DFT results

1. cubic K₃P (No. 225): r²SCAN+rVV10 magnetic moment 0.00 Bohr magnetons per atom
2. monoclinic NaMnO₂ (No. 11): r²SCAN+U+rVV10 magnetic moment 0.00 Bohr magnetons per atom
3. trigonal PbB₂O₃F₂ (No. 147): HSE06 calculated bandgap 6.50 eV
4. monoclinic Cd₂Co₃O₈ (No. 12): r²SCAN formation energy from the elements -1.19 eV/atom